Simulation summary

lithium zirconium sulfide (Li₂ZrS₃) in C2/m; DFT-PBE; D_calc: 3.08 g/cc; decomposition energy (negative if stable): -58 meV/atom; cohesion energy: 4.62 eV per atom
strontium actinium cobalt oxide (SrAcCo₂O₆) in I4̄m2; DFT (r2SCAN); D_calc: 7.65 g/cc; decomposition energy (negative if stable): 12 meV/atom; cohesion energy: 5.46 eV per atom